Crystal & Symmetry & Case & Method & Remark & Result \\
\hline
SrCaSn2TeS3 & Pm & - & vdW-DF2 & - & mean atomic volume 31 A^3/atom \\
trigonal Ge$_2$Si & P$\bar{3}$m1 & - & PET-MAD-S 1.6 (machine-learned potential) & - & E$_{form}$ 0.0 eV atom⁻¹ \\
tetragonal EuIO$_4$Y$_2$ & P4/mmm & - & LDA+U+SOC & - & orientationally averaged effective hole mass (harmonic average) 1.250 m₀; largest atomic spin magnetic moment 5.894 μ_B; magnitude of the largest atomic orbital magnetic moment 1.592 μ_B \\
RbLi2SbBr6 & R-3 & +1.6% biaxial strain in the (0001) plane, other dimensions held & PET-MAD-S 1.6 (machine-learned potential) & without LO-TO splitting & top zone-centre optical mode 241 1/cm \\
orthorhombic O$_4$PW & Amm2 & - & HSE12s & - & computed band-gap energy 0.0 eV \\
monoclinic As$_2$GaIn$_3$Sb$_2$ & Cm & - & r²SCAN & - & maximum zone-centre vibrational frequency of the computational cell 238.1 1/cm \\
rhombohedral AlRhSr$_2$ & R3m & - & PBEsol & - & mean atomic volume 32 A^3/atom \\
triclinic S$_5$SeSr$_2$ & P1 & - & mTASK & - & orientationally averaged effective hole mass (harmonic average) 0.851 m₀ \\